Formula  System  Functional  Result
Si(111), with one H on each top Si atom, then modified (H replaced by F: 5.2 per nm²)  recoil ejection of SiF from the surface, kick along the outward normal to the group SiF as a whole, which has 3 Si-Si bonds to the surface and whose Si lies 1.62 Å below the highest atom, 1.15 nm² cell at 0 K, one trajectory after a recoil of 7.459 eV  r²SCAN molecular dynamics  outward normal displacement Δz of SiF at 146.8 fs 3.52 Å
β-Si3N4(0001) with 6.0 F and 6.0 NH per nm²  recoil ejection of SiF from the surface, kick 25° from the outward normal at a random open azimuth to the group SiF as a whole, which has 3 Si-N bonds to the surface and whose Si lies 1.28 Å below the highest atom, 1.50 nm² cell at 0 K, one trajectory after a recoil of 21.89 eV  r²SCAN molecular dynamics  outward normal displacement Δz of SiF at 69.57 fs 3.50 Å; outward normal displacement Δz of SiF at 92.06 fs 4.02 Å; outward normal displacement Δz of SiF at 125.03 fs 4.52 Å